1. YTi2Co2(1 0 0) slab in I4/mmm, #139, film 4.1 angstroms in thickness: r2SCAN+rVV10 electron work function 2.81 eV
2. CdHg3Se3Te in R3m, S substituting for Te, 1 in 4: DFT (r2SCAN) lattice parameter along the a axis 8.805 angstrom, unit-cell parameter c 10.80 angstrom, avg. dopant–NN distance (4 neighbors) 2.574 angstrom, ΔV_atom/V_atom -2.041 %
3. AlB2PAs2(1 0 0) slab in Imm2, #44, film 3.5 angstroms in thickness: hybrid DFT (HSE06) calculated minimum direct band gap 2.408 eV
4. ZrMn6GaGe5 in P-6m2, #187: optB88-vdW density of states within about 0.4 eV of the Fermi energy 0.634 states/eV per atom, electron spin polarization in an energy window around E_F 21.34 %, maximum spin magnetic moment on a single atom 2.044 Bohr magnetons
5. BaCd2 in Imma, #74, Sr substitutional on Ba, on 1 of 8 sublattice sites: vdW-DF3-opt1 (remark: doubtful: it includes the strain energy of another functional's geometry) substitution energy E_sub 0.02 eV
6. W5Mo(1 0 0) slab in C2/m, #12, film 9.5 angstroms in thickness: EAM (force field) surface formation energy 3.08 J/m2
7. Cd4Al6O12Te in I-43m, #217, neutral Cd vacancy, periodic cell with 46 atoms: DFT-PBEsol total magnetic moment per cell 0.000 Bohr magnetons, maximum spin magnetic moment on a single atom 0.514 Bohr magnetons
8. Sc6PtSe2 in P-62m, (10-10) surface, 19.4 Å film: hybrid DFT (HSE06) density of states within about 0.2 eV of the Fermi energy 0.754 states/eV per atom